First-principles data

## HfTiSb in P4/nmm, #129, Bi incorporated on the Sb sublattice, 1 in every 8 substituted
TM results
remark: doubtful: it includes the strain energy of another functional's geometry
substitution energy: 1.23 eV

## Nb5Se4 in I4/m, Ga substituting for Nb (7-fold site), 1 in 15
HSE06 hybrid DFT results
substitution energy: 2.06 eV